HSE06 hybrid DFT run on MoWS4 in C2/m, sheet, 1 layer finished: E_vac − E_VBM = 6.2 eV